Simulation summary

According to HSE, Zn_Al–F_O in corundum (Al2O3) (most stable geometry for each charge state) (remark: not checked against measurements) has a ΔE_form at ε_vol = -1.5% (hydrostatic), q = -2, EF at VBM of 287 meV, a ΔE_form at ε_vol = +1.5% (hydrostatic), q = -2, EF at VBM of -294 meV, a ΔE_form (-2% biaxial strain, (001) plane, q = -2, EF at VBM) of 455 meV, a ΔE_form (+2% biaxial strain, (001) plane, q = -2, EF at VBM) of -1076 meV, a strain-induced shift in formation energy for the lowest-energy defect orientation, uniaxial stress along [100], -1% strain, q = -2, EF = E_VBM of 61 meV and a strain-induced shift in formation energy for the lowest-energy defect orientation, uniaxial stress along [100], +1% strain, q = -2, EF = E_VBM of -236 meV. At the HSE level, Mg on Al's site next to Ti on Al's site in wurtzite AlN [P63mc] (in its lowest form at each charge) (remark: not checked against measurements) shows a ΔE_form at ε_vol = -1.5% (hydrostatic), q = +1, EF at VBM of 158 meV, a ΔE_form at ε_vol = +1.5% (hydrostatic), q = +1, EF at VBM of -156 meV, a ΔE_form (-2% biaxial strain, (001) plane, q = +1, EF at VBM) of 313 meV, a ΔE_form (+2% biaxial strain, (001) plane, q = +1, EF at VBM) of -326 meV, a strain-induced shift in formation energy for the lowest-energy defect orientation, uniaxial stress along [100], -1% strain, q = +1, EF = E_VBM of 50 meV and a strain-induced shift in formation energy for the lowest-energy defect orientation, uniaxial stress along [100], +1% strain, q = +1, EF = E_VBM of -58 meV. At the HSE level, Be on C's site next to Mg on C's site in C [Fd-3m] (in its lowest form at each charge) shows a ΔE_form at ε_vol = -1.5% (hydrostatic), q = -2, EF at VBM of 498 meV, a ΔE_form at ε_vol = +1.5% (hydrostatic), q = -2, EF at VBM of -496 meV, an E_f(ε) − E_f(0) for charge state q = -2 with EF at the VBM, biaxial strain ε = -2% in the (001) plane, most favorable orientation of 842 meV, an E_f(ε) − E_f(0) for charge state q = -2 with EF at the VBM, biaxial strain ε = +2% in the (001) plane, most favorable orientation of -1707 meV, a strain-induced shift in formation energy for the lowest-energy defect orientation, uniaxial stress along [110], -1% strain, q = -2, EF = E_VBM of 97 meV and a strain-induced shift in formation energy for the lowest-energy defect orientation, uniaxial stress along [110], +1% strain, q = -2, EF = E_VBM of -497 meV. At the HSE level, Zn on Cu's site next to interstitial H in Cu2O [Pn-3m] (in its lowest form at each charge) (remark: the supercell may bias an open shell's anisotropy; not checked against measurements) shows a ΔE_form at ε_vol = -1.5% (hydrostatic), q = +1, EF at VBM of 55 meV, a ΔE_form at ε_vol = +1.5% (hydrostatic), q = +1, EF at VBM of -55 meV, an E_f(ε) − E_f(0) for charge state q = +1 with EF at the VBM, biaxial strain ε = -2% in the (001) plane, most favorable orientation of 14 meV, an E_f(ε) − E_f(0) for charge state q = +1 with EF at the VBM, biaxial strain ε = +2% in the (001) plane, most favorable orientation of 41 meV, a strain-induced shift in formation energy for the lowest-energy defect orientation, uniaxial stress along [110], -1% strain, q = +1, EF = E_VBM of 6 meV and a strain-induced shift in formation energy for the lowest-energy defect orientation, uniaxial stress along [110], +1% strain, q = +1, EF = E_VBM of 5 meV. According to HSE, a Pt_Ga center in GaP (most stable geometry for each charge state) (remark: the spin is unsure; not checked against measurements) has a ΔE_form at ε_vol = -1.5% (hydrostatic), q = -1, EF at VBM of -28 meV, a ΔE_form at ε_vol = +1.5% (hydrostatic), q = -1, EF at VBM of 26 meV, an E_f(ε) − E_f(0) for charge state q = -1 with EF at the VBM, biaxial strain ε = -2% in the (001) plane, most favorable orientation of -295 meV, an E_f(ε) − E_f(0) for charge state q = -1 with EF at the VBM, biaxial strain ε = +2% in the (001) plane, most favorable orientation of -397 meV, a strain-induced shift in formation energy for the lowest-energy defect orientation, uniaxial stress along [110], -1% strain, q = -1, EF = E_VBM of -115 meV and a strain-induced shift in formation energy for the lowest-energy defect orientation, uniaxial stress along [110], +1% strain, q = -1, EF = E_VBM of -99 meV. At the HSE level, Sn_Ga–Ca_Ga in GaN (most stable geometry for each charge state) (remark: not checked against measurements) shows a ΔE_form at ε_vol = -1.5% (hydrostatic), q = +1, EF at VBM of 329 meV, a ΔE_form at ε_vol = +1.5% (hydrostatic), q = +1, EF at VBM of -321 meV, a ΔE_form (-2% biaxial strain, (001) plane, q = +1, EF at VBM) of 816 meV, a ΔE_form (+2% biaxial strain, (001) plane, q = +1, EF at VBM) of -686 meV, a strain-induced shift in formation energy for the lowest-energy defect orientation, uniaxial stress along [100], -1% strain, q = +1, EF = E_VBM of 169 meV and a strain-induced shift in formation energy for the lowest-energy defect orientation, uniaxial stress along [100], +1% strain, q = +1, EF = E_VBM of -110 meV. At the HSE level, a pair made of vanadium replacing Si and C on the Si site in 4H-SiC (most stable geometry for each charge state) (remark: not checked against measurements) shows a ΔE_form at ε_vol = -1.5% (hydrostatic), q = +1, EF at VBM of -183 meV, a ΔE_form at ε_vol = +1.5% (hydrostatic), q = +1, EF at VBM of 177 meV, a ΔE_form (-2% biaxial strain, (001) plane, q = +1, EF at VBM) of -430 meV, a ΔE_form (+2% biaxial strain, (001) plane, q = +1, EF at VBM) of 497 meV, a strain-induced shift in formation energy for the lowest-energy defect orientation, uniaxial stress along [100], -1% strain, q = +1, EF = E_VBM of -29 meV and a strain-induced shift in formation energy for the lowest-energy defect orientation, uniaxial stress along [100], +1% strain, q = +1, EF = E_VBM of 121 meV. According to HSE, V_O–Sc_Hf in monoclinic HfO2 (most stable geometry for each charge state) (remark: the supercell may bias an open shell's anisotropy; not checked against measurements) has a formation energy change ΔE_form of the defect in charge state 0 for a -1.5% hydrostatic change in cell volume of -29 meV, a formation energy change ΔE_form of the defect in charge state 0 for a +1.5% hydrostatic change in cell volume of 31 meV, a formation energy at -2% (001) biaxial strain relative to the unstrained crystal, q = 0 of -75 meV, a formation energy at +2% (001) biaxial strain relative to the unstrained crystal, q = 0 of 15 meV, a formation energy change ΔE_form of the defect in charge state 0 (uniaxial stress ∥ [100], -1% strain) of 1 meV and a formation energy change ΔE_form of the defect in charge state 0 (uniaxial stress ∥ [100], +1% strain) of -3 meV.